r2SCAN predicts that the Σ65 (11 3 0)[001] symmetric tilt grain boundary in bcc W (remark: not checked against measurements) has a work of separation to the crystal's plain, relaxed faces of 5.54 J/m² and a work of cleaving the perfect crystal on the boundary's planes of 8.28 J/m². r²SCAN+rVV10 predicts that adsorbed Pt(PF₃)₄ on bare Cu(111) (molecularly adsorbed at 1.14 per nm²) (remark: at best metastable, as a reacted form is lower in r2SCAN+rVV10) has a net Bader charge on the adsorbate of -0.71 e and a work function change on adsorption of -0.23 eV. HSE06 ΔSCF on r²SCAN geometries gives an O atom (of a hydroxyl; neighbours Zn at 1.97 Å (which has 4 O), In at 2.19 Å (5 O), In at 2.43 Å (4 O); H at 0.981 Å; 0.98 Å from the defect) at interstitial H (charge -1; as a hydroxyl; nearest metals Zn at 2.4 Å, In at 2.5 Å, In at 2.5 Å, In at 2.6 Å and Ga at 2.9 Å) in low-density a-InGaZnO₄ model with ρ = 5.53 g·cm⁻³ (remark: a learned potential made the glass; it may ionize in a larger cell; metals trap two of the electrons, and in HSE06 such forms are almost never as stable as charge +1; without the cell's charged background, about 0.2 eV higher per unit of positive charge) a core-level O 1s binding-energy shift (relative to its element's mean in the defect-free film) of 1.31 eV. r²SCAN+rVV10 gives the band of the O-H stretch of hydrogen-bonded OH bonded to Si (the lower in wavenumber of 2 such; one mode per cell) at the reacting site before the step O-H* + SiH3(NiPr2) → O-SiH3* + HNiPr2 on a-SiO₂ surface at a coverage of 4.1 OH/nm² (simulation cell of 1.5 nm²) (remark: not checked against measurements; one small patch, and a learned potential made the glass) an infrared intensity (per cell, field normal to the surface) of 30 km/mol. transition-state theory on ωB97M-V//PBE0-D3(BJ) gives the gas-phase reaction SiH(NMe2)3 + NH3 → SiH(NH2)(NMe2)2 + HNMe2 (remark: not checked against measurements; the barrier from the reactants' complex may be much higher) a log10 of the rate per molecule in s⁻¹ under 100 Pa of the co-reactant (200 °C) of -11.0, a log10 of the rate per molecule in s⁻¹ under 100 Pa of the co-reactant (300 °C) of -8.8 and a log10 of the rate per molecule in s⁻¹ under 100 Pa of the co-reactant (400 °C) of -7.3. PBEsol predicts that bcc Mo Σ5 (001) twist grain boundary containing Ru (one impurity atom per 0.99 nm²) (remark: the same calculation in r2SCAN missed its lab check) has a segregation energy from a substitutional site in bulk Mo (negative if bound) (most stable site) of -1.09 eV. r2SCAN predicts that Ti₃B₄ (space group Immm) (remark: not checked against measurements) has a ballistic conductance per area (across the (111) plane) of 0.611 ×10¹⁵ S/m² and a ballistic conductance per area (mean over all planes) of 0.536 ×10¹⁵ S/m². HSE06-D3(BJ)//r²SCAN+rVV10 predicts that the etch step *Ga + *OH + HBr(g) → *Ga-Br + H2O(g) (HBr turning OH into H2O) on GaN(101̄0) with each topmost Ga capped by one OH and each topmost N by one H (in-plane cell area of 0.99 nm²) (remark: not checked against measurements) has a reaction energy (from the separated reactants to the separated products) of -0.86 eV, a reaction energy (from the separated reactants to the adsorbed products, before desorption) of -1.52 eV and a desorption energy of the gaseous product of 0.66 eV. transition-state theory on RPBE//r²SCAN+rVV10 predicts that the reaction SiH4(g) → SiH3* + H* (dissociative adsorption) at the two atoms of one dimer (bare Si and bare Si) on 2×1-reconstructed clean Si(001) (surface supercell of 2.36 nm²) (remark: r2SCAN+rVV10 missed its lab check on barriers) has a log10 of the rate of crossing the barrier in s⁻¹ (from the gas at 1 Torr, per free site, 400 °C) of 0.2, a log10 of the rate of crossing the barrier in s⁻¹ (from the gas at 1 Torr, per free site, 600 °C) of 0.9, a log10 of the rate of crossing the barrier in s⁻¹ (from the gas at 1 Torr, per free site, 800 °C) of 1.3 and a log10 of the rate of crossing the barrier in s⁻¹ (from the gas at 1 Torr, per free site, 1000 °C) of 1.7. HSE06-D3//r²SCAN+rVV10 gives atomic Cl adsorbed on fluorinated α-Al2O3(0001), with 15.3 bridging F per nm² (0.73/nm² coverage) (remark: not checked against measurements) an adsorption energy (negative if bound) of -0.15 eV and an adsorption energy (against half a free Cl2 molecule) of 1.17 eV. vdW-DF2 predicts that HfBr4 adsorbed on bare Ru(0001) (coverage 0.99 per nm², intact) has a shortest bond from adsorbate Hf to surface Ru of 2.65 Å. RPBE//rev-vdW-DF2 predicts that the elementary step *AlH₂(N(CH₃)₃) → *AlH₂ + *N(CH₃)₃ on the (111) surface of nickel (remark: only an estimate, as no saddle converged; a reactant or product has no intact minimum; further bonds break past the saddle) has an activation barrier from the adsorbed reactant of 1.58 eV. RPBE//r²SCAN+rVV10 gives the reaction Mo(PhEt)2 → Mo(PhEt)* + PhEt* (Mo(PhEt)2 = bis(ethylbenzene)molybdenum) on clean TiN (100) facet (supercell area of 1.16 nm²) (remark: r2SCAN+rVV10 missed its lab check on barriers; a structure isn't fully relaxed; from a constrained structure, not a true saddle) a transition-state energy (relative to the separated reactants) of 1.81 eV. harmonic transition-state theory on rev-vdW-DF2 gives chlorine transfer from adsorbed Al(N(CH₃)₂)Cl to the Al/Sc-terminated Al₃Sc(111) surface leaving adsorbed Al(N(CH₃)₂) (remark: this method missed its lab check on barriers) a log10 of the forward rate constant in s⁻¹ (200 °C) of 8.9, a log10 of the forward rate constant in s⁻¹ (300 °C) of 9.7, a log10 of the forward rate constant in s⁻¹ (400 °C) of 10.3 and a log10 of the backward rate constant in s⁻¹ (300 °C, per site at unit coverages) of 11.0. ωB97M-V//ωB97X-D3(BJ) gives gaseous RhF6⁺ (in loosely held pieces, cation of: rhodium hexafluoride) a ground-state spin multiplicity of 1. rev-vdW-DF2 gives an ordered monolayer of the thiol C12H23F3S (R-SH → RS* + H*, R = 12,12,12-trifluorododecyl, H* on a surface anion) on HfO₂(001) (monoclinic, clean surface) (surface density 3.79 molecules per nm², 1 in each cell) (remark: not checked against measurements) a reaction energy per molecule (from the uncoated surface and the gas, negative if favourable) of -2.43 eV and a reaction energy per area (from the uncoated surface and the gas, negative if favourable) of -9.2 eV/nm². scalar-relativistic CCSD(T) gives an isolated Li⁰–In⁰ atom pair (vs. Ecm, classical scattering on the repulsive part of V(r), lowest state found) (remark: not checked against measurements) a momentum-transfer cross section (at 100 eV) of 2.17 Å², a momentum-transfer cross section (at 300 eV) of 1.12 Å², a momentum-transfer cross section (at 1000 eV) of 0.472 Å² and a momentum-transfer cross section (at 3000 eV) of 0.189 Å². r²SCAN-D4//ωB97X-D3(BJ) gives the gas-phase dissociative electron attachment e⁻ + AcOtBu → (CH3)3COC(O)CH2 + H⁻ (parent molecule: tert-butyl acetate) (remark: not checked against measurements) a thermochemical threshold energy at 0 K of 3.28 eV. PBEsol ΔSCF on r²SCAN+rVV10 geometries gives a surface Zr atom (bonded to 6 O, and to Cl of the adsorbate; 1.4 Å below the adsorbate-free surface's top heavy atom; one of 2 alike) beside reacted AlCl3 (split into AlCl2 (on O and Zr) and Cl (on Zr)) on bare, unpassivated (1̄11) surface of the monoclinic polymorph of ZrO₂ (adsorption density 0.75 nm⁻²) (remark: its lab check passed, but had no case like this; its calibration, in a metal, may not carry over; other products may be lower; less sure for a transition metal in a compound) a core-level Zr 3d5/2 binding energy (from the vacuum level of the adsorbate-free surface, calibrated to one measured line) of 186.42 eV. scalar-relativistic r²SCAN gives an isolated Mg⁰–Pd⁰ atom pair (energetically lowest electronic state obtained) a highest occupied orbital energy (1.8 Å apart) of -4.97 eV, a highest occupied orbital energy (2 Å apart) of -4.68 eV and a highest occupied orbital energy (2.2 Å apart) of -4.48 eV. ωB97M-V//ωB97X-D3(BJ) gives the gas-phase dissociation Mg(OH)(OEt)⁻ → Mg(OEt)⁻ + OH (remark: not checked against measurements) a dissociation energy at 0 K of 3.63 eV. scalar-relativistic CCSD(T) predicts that an isolated S⁰–Fe⁰ atom pair (lowest-energy electronic solution found, vs. two non-interacting atoms) (remark: not checked against measurements) has an interaction energy (1.8 Å apart) of -2.404 eV. DD-RSH-CAM predicts that interstitial O in 2H-WS2 (space group P63/mmc) has a distance from the O atom to its nearest neighbour, S (charge 0) of 1.45 Å. B2GP-PLYP-D3(BJ)//ωB97X-D3(BJ) gives the gas-phase dissociative ionization e⁻ + Si(nPr)F2 → Si(nPr)F + F⁺ + 2 e⁻ (remark: not checked against measurements) a thermochemical threshold energy at 0 K of 22.58 eV. PBEsol predicts that the band of the symmetric N-H stretch of hydrogen-bonded NH2 bonded to Si (one mode per cell) at the reacting site after the step N-H* + Hf(MeCp)2Me(OMe) → N-Hf(MeCp)2(OMe)* + CH4 on β-Si₃N₄(0001) (NH₂: 6.0 nm⁻², NH: 6.0 nm⁻²) (simulation cell of 1.5 nm²) (remark: not checked against measurements; the product may have lower forms) has an infrared intensity (per cell, field normal to the surface) of 0.3 km/mol. r2SCAN predicts that an O atom (bonded to 3 In and 1 Ga; 3.90 Å from the defect) at an O vacancy holding one H (charge +1; as H on metal; the missing O was bonded to 2 In and 2 Zn; nearest metals Zn at 2.2 Å, In at 2.2 Å, Zn at 2.6 Å, Zn at 2.6 Å and In at 2.7 Å) in amorphous In-Ga-Zn oxide (In:Ga:Zn = 5:1:6) (remark: not checked against measurements; a learned potential made the glass; without the cell's charged background, about 0.2 eV higher per unit of positive charge; with the core hole its sign may differ) has an initial-state O 1s binding-energy shift (relative to its element's mean in the defect-free film) of 0.07 eV and an initial-state O 1s binding-energy shift (relative to the same atom without the defect) of -0.02 eV. r²SCAN-D4//ωB97X-D3(BJ) gives the gas-phase ligand exchange Ni(acac)2 + BH3 → NiH(acac) + BH2OC(CH3)(CHC(CH3)(O)) (acac: acetylacetonate) (remark: not checked against measurements; a ground state's spin is unsure) a transition-state enthalpy at 298 K (relative to the separated reactants, triplet path, step 2 of 2) of 22.9 kJ/mol. LDA on PBEsol geometries predicts that phosphorus atoms randomly occupying iridium lattice sites in Ir (space group Fm3̄m) (c = 2.9/100 per lattice site) has a density of states at the Fermi level of 0.90 states/(eV atom). r²SCAN-D4/SMD//B3LYP-D4 predicts that the aqueous-phase reaction between H₂O₂ and GeCl₂(OH)(OGeH₃) forming GeCl₂(OH)(OOH) and GeH₃(OH) (in pure water, 1 M undissociated molecules, continuum solvation only) (remark: checked against only a few measurements) has a Gibbs energy of reaction at 25 °C of 20.7 kJ/mol. r²SCAN on r²SCAN+rVV10 geometries gives a surface Rh atom (bonded to 9 Rh, and to C and Al of the adsorbate; 0.2 Å above the adsorbate-free surface's top heavy atom; one of 2 alike) beside intact adsorbed AlHMe2 on bare (111)-oriented rhodium surface (adsorption density 1.01 nm⁻²) (remark: at best metastable, as a reacted form is lower) a Bader charge of Rh (ground state) of -0.18 e and a Bader charge of Rh (with the core hole, counting its charge) of -0.25 e. ωB97X-D3(BJ) predicts that gaseous SnMe3(OiPr)⁻ (doublet, anion of: isopropoxotrimethyltin) (remark: the ion is at best metastable) has a highest Hirshfeld spin population on one methyl ligand of 0.22 and a Hirshfeld spin population on the isopropoxo ligand of 0.20. scalar-relativistic CCSD(T) gives an isolated Ca⁰–Ru⁰ atom pair (lowest-energy electronic solution found, vs. two non-interacting atoms) (remark: not checked against measurements) an interaction energy (1.3 Å apart) of 25.10 eV, an interaction energy (1.4 Å apart) of 14.57 eV, an interaction energy (1.5 Å apart) of 8.015 eV, an interaction energy (1.6 Å apart) of 4.119 eV and an interaction energy (1.8 Å apart) of 0.943 eV.